r2SCAN+rVV10 run on Si0.77Mg0.23O1.77 glass (remark: a learned potential made the glass; this method failed its lab check; its conductivities tend to be low) finished: thermal conductivity at 300 K from Allen-Feldman theory = 0.873 W/mK, coefficient of thermal diffusivity at 300 K = 0.491 mm²/s
DFT-r2SCAN run on glassy Co0.81Hf0.1Zr0.09 (remark: a learned potential made the glass) finished: vibrational specific heat (harmonic, T = 100 K) = 0.203 J/g·K, vibrational specific heat (harmonic, T = 150 K) = 0.262 J/g·K, vibrational specific heat (harmonic, T = 200 K) = 0.291 J/g·K, vibrational specific heat (harmonic, T = 250 K) = 0.306 J/g·K, vibrational specific heat (harmonic, T = 300 K) = 0.315 J/g·K, vibrational specific heat (harmonic, T = 400 K) = 0.324 J/g·K
r2SCAN+rVV10 run on amorphous C35B30N24Si11 at 2.765 g/cm³ (remark: a learned potential made the glass) finished: minimum thermal conductivity at 300 K (Cahill-Pohl model) = 1.8 W/mK, high-temperature limit of the Cahill-Pohl minimum thermal conductivity = 3.4 W/mK, longitudinal sound velocity vl = 11.7 km s⁻¹, transverse speed of sound = 6.69 km s⁻¹
r2SCAN+rVV10 run on As0.12Te0.5S0.38 glass (remark: a learned potential made the glass; this method failed its lab check; its conductivities tend to be low) finished: Allen–Feldman κ at 600 K = 0.141 W/mK
DFT-HSE06 run on SiMgYOxNy glass (Si:Mg:Y = 85:10:5, O:N = 70:30) (remark: a learned potential made the glass) finished: calculated Eg (with band tails) = 4.690 eV
DFT-HSE06 run on amorphous CaMgSi2O6, Cr on Mg's site (remark: this method missed its lab check; a learned potential made the glass; HSE06 spreads holes too much in silica; only 3 of 6 sites gave a value; often inside a band) finished: standard deviation over sites of the vertical charge transition level above the VBM, charge +1 to +2 = 0.26 eV
DFT-r2SCAN run on W0.67N0.33 glass (remark: a learned potential made the glass; this method failed its lab check) finished: total thermal conductivity at 100 K = 1.62 W/mK, total thermal conductivity at 150 K = 2.28 W/mK, total thermal conductivity at 200 K = 2.90 W/mK, total thermal conductivity at 250 K = 3.50 W/mK, total thermal conductivity at 400 K = 5.29 W/mK, total thermal conductivity at 500 K = 6.48 W/mK
r2SCAN+rVV10 run on amorphous Al64Zn36 oxide (remark: a learned potential made the glass) finished: vibrational specific heat (harmonic, T = 100 K) = 0.240 J/g·K, vibrational specific heat (harmonic, T = 150 K) = 0.373 J/g·K, vibrational specific heat (harmonic, T = 200 K) = 0.486 J/g·K, vibrational specific heat (harmonic, T = 250 K) = 0.576 J/g·K, vibrational specific heat (harmonic, T = 300 K) = 0.647 J/g·K, vibrational specific heat (harmonic, T = 400 K) = 0.743 J/g·K